Calculated properties

| Formula | Symmetry | System | Method | Result | measured |
|---|---|---|---|---|---|
| CuBa2 | I4/mmm | - | r²SCAN | V/N 40.3 A^3/atom | - |
| InAuS2 | R-3m | - | GGA-PBEsol | calculated minimum direct energy gap 0.987 eV | - |
| AlN | Fm-3m | -1.2% biaxial strain in the (001) plane | r²SCAN | low-frequency dielectric constant 17.4 | unstrained AlN (hexagonal, P63mc): static permittivity = 8.5 |
| PdRb2AsP | P2_1/m | (001) plane strained biaxially by -2.4% | r²SCAN | V/N 29.3 A^3/atom | - |
| V6CN2 | P312 | - | BEEF-vdW | electronic density of states near the Fermi level (within about 0.2 eV) 0.530 states/eV per atom | - |
| Nb8AsP7 | Cmm2 | - | MS0 | electronic density of states near the Fermi level (within about 0.4 eV) 0.213 states/eV per atom | - |
| Mg3Hg2Te5 | R3m | at 4 GPa | HSEsol | V/N 30.8 A^3/atom | - |
| Ta3Si | Pm-3m | - | AM05 | electronic density of states near the Fermi level (within about 0.2 eV) 0.966 states/eV per atom; ⟨v_F⟩ 3.132 10⁵ m/s | - |